{"compound": "hydroxylated m-HfO2(-111) slab carrying 2.3 terminal OH and 2.3 bridging OH groups per square nanometre", "system": "reaction O-AlMe2* + H2O → O-AlMe(OH)* + CH4 (co-reactant's ligand exchange; following O-H* + AlMe3 → O-AlMe2* + CH4; the grafted Al is bonded to one O and one OH of the surface), 1.31 nm² cell", "method": "r2SCAN+rVV10", "remark": "not checked against measurements", "energy of adsorption of the unreacted species (exothermic taken as negative) [eV]": -1.44, "ΔE_rxn (separated reactants → separated products) [eV]": -2.34, "reaction energy ΔEr before product desorption, referenced to the separated reactants [eV]": -2.64, "ΔE for desorption of the volatile product [eV]": 0.29}
{"compound": "diamond cubic Si", "space_group": "Fd-3m", "system": "bismuth–platinum defect pair (Bi_Si–Pt_Si), charge +1", "method": "r2SCAN", "remark": "such values missed their lab check; the ground state's spin is unsure; one k-point can split like atoms by about 0.3 eV; the frozen core may make Si's shifts 10 to 20% too large", "initial-state Si 2p BE shift vs. the perfect crystal (avg. of 2 atoms, 4.8 Å from defect center) [eV]": 0.18, "initial-state Si 2p core-level binding energy shift relative to the pristine crystal for an atom 5.0 Å from the defect center [eV]": 0.20}
{"compound": "dehydrated a-SiO2 surface carrying free OH groups (1.4 per nm²) alongside strained, exposed Si atoms", "system": "Hf atom (bonded to 10 C and 2 Cl, and to O of the surface) of intact adsorbed HfCp2Cl2, coverage 0.69 per nm²", "method": "r2SCAN on r2SCAN+rVV10 geometries", "remark": "one small patch, and a learned potential made the glass; the surface is metastable, as it has a lower form", "Hf Bader charge (ground state) [e]": 2.24, "q_Bader(Hf) with the core hole (hole charge included) [e]": 2.12, "adsorbate Bader electron gain in the core-hole state (overstates charge transfer)": 0.19}
{"compound": "aqueous Si(SiH3)3–Br + F⁻ reaction (Si–Br scission, cluster model of Si after halogen etching)", "system": "1 further explicit water, etchant at 1 mol/L, associative path", "method": "DLPNO-CCSD(T)/CBS//B3LYP-D4 plus ωB97M-V/SMD solvation", "remark": "this method missed its lab check; rough, as its top isn't a saddle; with so few waters the barrier may be far off", "Δ‡G at 25 °C (greatest increase from the reactants or any preceding local minimum) [kJ mol⁻¹]": 27.9, "log10(k_Eyring/s⁻¹) per bond at 25 °C with 1 mol/L etchant": 7.9}
{"compound": "α-Al2O3", "space_group": "R-3c", "system": "mercury on the aluminum site (Hg_Al), charge +2, spin 1/2, about C1 symmetry, nucleus: O with 3 Al at 1.87 to 2.04 Å and 1 Hg at 2.18 Å, with the most spin", "method": "HSE06", "isotropic ¹⁷O hyperfine constant A_iso [MHz]": -41.4, "¹⁷O anisotropic hfi parameter (A∥ − a)/2 [MHz]": -55.5, "e²qQ/h for ¹⁷O [MHz]": -5.40, "η": 0.55, "Voronoi spin population of the atom [electrons]": 0.321, "s-projected spin magnetization within the atom's PAW sphere [electrons]": 0.007}
{"compound": "zinc-blende InP", "space_group": "F-43m", "system": "Ga on P's site, charge -1, spin 1/2, about C1 symmetry, nucleus: In with 3 P at 2.55 to 2.58 Å and 1 Ga at 2.68 Å, 2.68 Å from the atom with the most spin", "method": "HSE06", "Voronoi spin population of the atom [electrons]": 0.214, "s-projected spin magnetization within the atom's PAW sphere [electrons]": 0.045, "PAW-sphere p spin population of the atom [electrons]": 0.180, "integrated d spin density inside the atomic PAW sphere [electrons]": 0.015}
{"compound": "reaction of TiBr4 with CH3SH to form Ti(CH3S)Br3 and HBr in the gas phase", "method": "PBE0-D3(BJ)//ωB97X-D3(BJ)", "remark": "the same calculation in ωB97M-V missed its lab check on transition metals' reaction enthalpies", "molar reaction enthalpy ΔrH at T = 298 K [kJ mol⁻¹]": 41.8}
{"compound": "a-InGaO (In:Ga = 2:1)", "system": "O atom (bonded to 3 In and 1 Ga; 2.78 Å from the defect) at interstitial H (charge -1; as a hydroxyl; nearest metals Ga at 2.4 Å, In at 2.5 Å, In at 2.7 Å, In at 2.7 Å and In at 2.8 Å)", "method": "HSE06 on r2SCAN geometries", "remark": "such values missed their lab check; a learned potential made the glass; metals trap two of the electrons, and in HSE06 such forms are almost never as stable as charge +1; the sign means little, as η is near 1", "¹⁷O quadrupole coupling constant (C_Q) [MHz]": -2.31}
{"compound": "bare amorphous InGaZnO4", "system": "etch step F2(g) → F (on 1 O) + F (on 2 Zn) (F2 breaking its F-F bond), 1.16 nm² cell", "method": "r2SCAN+rVV10", "remark": "a lower product lies off this path; one patch of a glass that a learned potential made", "ZPE correction to the reaction energy (separated reactants → product) [eV]": 0.03}
{"compound": "rutile GeO2", "system": "gold on the germanium site (Au_Ge), charge 0, spin 1/2, about C2h symmetry, nucleus: O with 3 Ge at 1.87 to 1.90 Å, 4.47 Å from the atom with the most spin, mean of 4 alike", "method": "r2SCAN on HSE06 geometries", "e²qQ/h for ¹⁷O [MHz]": 7.87, "Voronoi spin population of the atom [electrons]": 0.009}
{"compound": "vacancy-compensated Eu-doped Pca2₁ Hf0.5Zr0.5O2, Eu on 12.5% of cation sites and vacancies on 3.12% of O sites", "system": "stress-free, one quasi-random Hf14Zr14Eu4O62 cell", "method": "r2SCAN", "remark": "not checked against measurements", "mean electronic dielectric constant": 4.74}
{"compound": "orthorhombic perovskite PbZrO3", "space_group": "Pbam", "system": "manganese on the zirconium site (Mn_Zr), with the pure elements as reservoirs", "method": "HSE06", "remark": "not converged with the cell's size; a hybrid suits this metal reservoir poorly; not checked against measurements", "defect formation energy at the valence band maximum (q = +3) [eV]": 4.89}